DFT results

Task: estimate the DFT-PBEsol result for anatase-type TiO$_{2}$ containing 2 interstitial H and 1 Ti-site Be for every 16 formula units (lowest arrangement found, stress-free, space group P1, the ideal anatase cell's axes a ≤ b) (remark: the same calculation in PBEsol on the r2SCAN+rVV10 structure missed its lab check).
Answer: high-frequency dielectric constant along a 6.50, high-frequency relative permittivity ε$_{∞}$ in the b direction 6.55 and clamped-ion dielectric constant in the c direction 5.88

Task: estimate the PBEsol on r2SCAN+rVV10 geometries result for TiO$_{2}$ (anatase) ((112) film at -3% biaxial strain, space group C2/c, the ideal anatase cell's axes a ≤ b) (remark: this method missed its lab check).
Answer: high-frequency dielectric constant along a 6.89, high-frequency relative permittivity ε$_{∞}$ in the b direction 6.89 and clamped-ion dielectric constant in the c direction 6.28

Task: estimate the PBEsol on r2SCAN+rVV10 geometries result for La-doped rutile TiO$_{2}$ with 2 La replacing Ti and 1 O vacancy per 8 formula units (lowest arrangement found, (101) film clamped to the lattice of MoO2, space group P1, the ideal rutile cell's axes) (remark: this method missed its lab check; the rutile cell is probably only metastable; the rutile cell is partly reconstructed; for one orientation of the dopants).
Answer: high-frequency dielectric constant along a 5.07, high-frequency relative permittivity ε$_{∞}$ in the b direction 5.09 and clamped-ion dielectric constant in the c direction 5.46

Q: What does PBEsol on r2SCAN+rVV10 geometries give for TiO$_{2}$ in the rutile structure with Sn occupying 7 of the Ti sites in 8 formula units (one quasi-random cell, stress-free, space group Immm, the ideal rutile cell's axes a ≤ b) (remark: this method missed its lab check)?
A: The high-frequency dielectric constant along a is 4.70, the high-frequency relative permittivity ε$_{∞}$ in the b direction is 4.70 and the clamped-ion dielectric constant in the c direction is 5.20.